DFT results

non-crystalline InGaZnO₄ formed by cooling at 3 kelvin per picosecond, O atom (neighbours Zn at 1.97 Å (which has 4 O), In at 2.15 Å (5 O), In at 2.18 Å (3 O), Zn at 2.27 Å (5 O); 3.51 Å from the defect) at an O vacancy holding one H (charge -1; as H on metal; the missing O was bonded to 1 In, 1 Ga and 1 Zn; nearest metals Ga at 1.6 Å, In at 1.9 Å, Zn at 1.9 Å, Ga at 3.2 Å and In at 3.5 Å)
functional: r2SCAN ΔSCF
remark: not checked against measurements; a learned potential made the glass; metals trap two of the electrons, and in HSE06 such forms are almost never as stable as charge +1; includes a lasting rearrangement of the glass; without the cell's charged background, about 0.2 eV higher per unit of positive charge
E_B(O 1s) − ⟨E_B(O 1s, defect-free film)⟩: -0.53 eV

amorphous Al₂O₃ film on amorphous In₃GaZn₂O₈, O atom (bonded to 3 Al at 1.79 to 1.85 Å; 2.5 Å from the defect's centre; 5.3 Å into the amorphous Al2O3 from the other interface) at an O vacancy (charge 0; 5.2 Å into the amorphous Al2O3 from the interface) in a stack
functional: PBEsol ΔSCF on HSE06 geometries
remark: atoms' shifts narrowly missed their lab check; one small model of the interface
O 1s BE shift vs. the same atom without the defect: 0.01 eV
O 1s initial-state shift referenced to the same atom without the defect: 0.40 eV
ΔE_B^final(O 1s), screening term only, vs. the same atom without the defect: -0.39 eV

non-crystalline In–Ga–Zn oxide with [In]:[Ga]:[Zn] = 2:1:2, O atom (neighbours Ga at 1.87 Å (which has 4 O), In at 2.06 Å (4 O), In at 2.09 Å (5 O)), pristine, quenched model 7
functional: r2SCAN ΔSCF
remark: not checked against measurements; a learned potential made the glass
E_B(O 1s) − ⟨E_B(O 1s, defect-free film)⟩: 0.33 eV

4H-SiC(0001) with an overlayer of Al₂O₃, O atom (bonded to 3 Al at 1.75 to 1.94 Å; 3.4 Å from the defect's centre; 5.0 Å into the amorphous Al2O3 from the interface at the C face (000-1) of 4H-SiC) at an O vacancy (charge 0; 5.3 Å into the amorphous Al2O3 from the interface at the C face (000-1) of 4H-SiC) in a stack
functional: PBEsol ΔSCF on HSE06 geometries
remark: atoms' shifts narrowly missed their lab check; one small model of the interface
O 1s core-level shift with respect to the mean binding energy in the interior of a-Al₂O₃ without the defect: -0.73 eV
initial-state O 1s CLS vs. the mean line of the defect-free a-Al₂O₃ interior: -0.67 eV
total minus initial-state O 1s BE shift, both measured from the mean line inside the amorphous Al₂O₃ with the defect absent: -0.06 eV

Si(001)/SiO₂/HfO₂ stack, O atom (bonded to 3 Hf at 2.04 to 2.16 Å; 2.2 Å from the defect's centre; 4.5 Å into the amorphous HfO2 from the SiO2/HfO2 interface nearest the channel's lower face) at an O vacancy (charge 0; 4.5 Å into the amorphous HfO2 from the SiO2/HfO2 interface nearest the channel's upper face) in a stack
functional: HSE06 ΔSCF
remark: atoms' shifts narrowly missed their lab check; one small model of the interface
O 1s BE shift vs. the same atom without the defect: -0.09 eV

amorphous oxide of Ga and Zn in the atomic ratio 1:5, O atom (neighbours Ga at 1.89 Å (which has 4 O), Zn at 1.92 Å (3 O), Zn at 2.06 Å (4 O), Zn at 2.29 Å (4 O); 2.72 Å from the defect) at an O vacancy (charge +2; the missing O was bonded to 1 Ga and 3 Zn; nearest metals Zn at 2.0 Å, Zn at 2.4 Å, Zn at 2.6 Å, Ga at 2.6 Å and Zn at 3.0 Å)
functional: LAK ΔSCF on r2SCAN geometries
remark: not checked against measurements; a learned potential made the glass; without the cell's charged background, about 0.2 eV higher per unit of positive charge
E_B(O 1s) − ⟨E_B(O 1s, defect-free film)⟩: 0.50 eV

amorphous oxide of In and Zn in the atomic ratio 1:3, O atom (of a hydroxyl; neighbours Zn at 1.97 Å (which has 4 O), Zn at 2.07 Å (4 O), In at 2.27 Å (5 O); H at 0.969 Å; 0.97 Å from the defect) at interstitial H (charge +1; as a hydroxyl; nearest metals Zn at 2.4 Å, Zn at 2.5 Å, Zn at 2.7 Å, In at 2.8 Å and Zn at 3.0 Å)
functional: LAK ΔSCF on r2SCAN geometries
remark: a learned potential made the glass; without the cell's charged background, about 0.2 eV higher per unit of positive charge
E_B(O 1s) − ⟨E_B(O 1s, defect-free film)⟩: 2.73 eV

α-Al2O3 [R-3c], Ge on Al's site next to Hf on Al's site, charge 0, atom: O with 2 Al at 1.78 to 1.79 Å and 1 Hf at 2.04 Å, 2.0 Å from the defect
functional: r2SCAN ΔSCF
remark: such values missed their lab check
O 1s core-level shift relative to the perfect crystal: -0.97 eV
O 1s initial-state CLS vs. defect-free bulk: -0.61 eV
screening contribution to the O 1s binding-energy shift with respect to the pristine crystal: -0.36 eV

clean (0001) surface of hexagonal La₂O₃, surface O atom (bonded to 3 La, and to Hf of the adsorbate; 0.2 Å above the adsorbate-free surface's top heavy atom) beside intact adsorbed Hf(NMe2)4, adsorbate coverage of 0.83 per nm²
functional: HSE06 ΔSCF on r2SCAN+rVV10 geometries
remark: its lab check passed, but had no case like this; the substrate's O line converged slowly; a little less sure, as it converged slowly
O 1s BE shift from the substrate signal: 0.72 eV

amorphous oxide of In and Zn in the atomic ratio 2:1, O atom (neighbours In at 2.07 Å (which has 5 O), In at 2.21 Å (5 O), In at 2.26 Å (6 O), In at 2.28 Å (6 O); 2.63 Å from the defect) at interstitial H (charge -1; as H on metal; nearest metals In at 1.8 Å, In at 1.9 Å, Zn at 2.9 Å, In at 3.0 Å and In at 3.2 Å)
functional: r2SCAN ΔSCF
remark: not checked against measurements; a learned potential made the glass; usually not the lowest form at this charge; without the cell's charged background, about 0.2 eV higher per unit of positive charge
E_B(O 1s) − ⟨E_B(O 1s, defect-free film)⟩: -0.17 eV

orthorhombic Hf0.5Zr0.5O2(100) on amorphous SiO2, O atom (bonded to 2 Si at 1.65 to 1.68 Å and 1 La at 2.48 Å; bonded to the added La; 0.6 Å into the amorphous SiO2 from the interface) at an O vacancy with 2 La in place of Hf and Zr beside it (charge 0; 0.8 Å into the orthorhombic Hf0.5Zr0.5O2 from the interface) in a stack
functional: PBEsol ΔSCF on HSE06 geometries
remark: atoms' shifts narrowly missed their lab check; one small model of the interface; the alloy is an ordered stand-in; includes a wider rearrangement of the stack; atoms move off their sites; includes this model's interface dipole
O 1s binding-energy shift relative to the defect-free orthorhombic Hf₀.₅Zr₀.₅O₂ mean line: 2.36 eV
initial-state effect on the O 1s core-level shift relative to the mean O 1s line of defect-free orthorhombic Hf₀.₅Zr₀.₅O₂: 1.16 eV
final-state term of ΔE_B(O 1s) relative to the mean E_B inside defect-free orthorhombic Hf₀.₅Zr₀.₅O₂: 1.20 eV

α-cristobalite SiO₂(101) surface with 2.4 OSi(CH3)3 and 2.4 OH groups per nm², O atom (in a molecule with no bond to the surface; bonded to H and C; donating an H bond to O) of intact adsorbed 2,2,6,6-tetramethyl-3,5-heptanedione (enol), adsorbate coverage of 0.61 per nm²
functional: HSE06 ΔSCF on r2SCAN+rVV10 geometries
remark: not checked against measurements; one of several forms of this termination
core-level O 1s binding-energy shift (relative to O bonded to H and C in gaseous Hthd): 0.00 eV

HfO₂ (monoclinic, (001) orientation) on SiO₂ (amorphous), O atom (bonded to 4 Hf at 2.17 to 2.22 Å; 3.2 Å from the defect's centre; 2.6 Å into the monoclinic HfO2 from the interface) at an O vacancy (charge +1; spin moment 1 μB; 0.8 Å into the monoclinic HfO2 from the interface) in a stack
functional: PBEsol ΔSCF on HSE06 geometries
remark: atoms' shifts narrowly missed their lab check; one small model of the interface; the mean of any spin-split line
O 1s BE shift vs. the same atom without the defect: 0.37 eV

non-crystalline In–Ga–Zn oxide with [In]:[Ga]:[Zn] = 1:4:1, O atom (of a hydroxyl; neighbours Ga at 1.94 Å (which has 5 O), In at 2.36 Å (6 O); H at 0.968 Å; 0.97 Å from the defect) at interstitial H (charge -1; as a hydroxyl; nearest metals Ga at 2.4 Å, Ga at 2.7 Å, In at 2.8 Å, In at 3.0 Å and Ga at 3.1 Å)
functional: HSE06 ΔSCF on r2SCAN geometries
remark: a learned potential made the glass; metals trap two of the electrons, and in HSE06 such forms are almost never as stable as charge +1; without the cell's charged background, about 0.2 eV higher per unit of positive charge
E_B(O 1s) − ⟨E_B(O 1s, defect-free film)⟩: 1.25 eV

amorphous Ga-Zn oxide (Ga:Zn = 1:2), O atom (of those within 4 Å) whose 1s level changes most at an O vacancy holding one H (charge -1; with two electrons trapped on metals)
functional: LAK ΔSCF on r2SCAN geometries
remark: not checked against measurements; a learned potential made the glass; without the cell's charged background, about 0.2 eV higher per unit of positive charge; some sites may ionize in a larger cell; some sites include a lasting rearrangement of the glass; most sites are probably less stable than at charge +1
mean shift in O 1s core-electron binding energy (ΔCEBE) across 23 sites, measured from the oxygen average in the defect-free film: -0.36 eV
ΔBE(O 1s) relative to the O mean in the defect-free film (min of 23 sites): -0.95 eV
O 1s chemical shift with respect to the average O 1s binding energy in the defect-free film, highest of 23 sites: 0.23 eV
average O 1s BE shift for the 7 sites with 1 Ga and 2 Zn nearest neighbors (vs. the O mean in the defect-free film): -0.43 eV
average O 1s BE shift for the 6 sites with 1 Ga and 3 Zn nearest neighbors (vs. the O mean in the defect-free film): -0.21 eV
mean O 1s core-level binding-energy shift over the 6 sites bonded to 4 Zn (relative to the O mean in the defect-free film): -0.42 eV

adsorbate-free Pt (111) facet, O atom (bonded to 3 Pt of the surface) of reacted N2O (split into N2 (on Pt) and O (on Pt)), adsorbate coverage of 0.94 per nm²
functional: PBEsol ΔSCF on r2SCAN+rVV10 geometries
remark: not checked against measurements; other products may be lower
ΔBE(O 1s) vs. O bonded to N in N₂O(g) (adsorbate-free surface work function Φ added): -5.67 eV